Simulation summary

At the HSE06 level, Rb2WS4 (Ama2) shows a calculated band gap of 2.95 eV.
According to r2SCAN+rVV10, Cu2ZnS2 (I-42d) has a calculated band gap of 1.79 eV.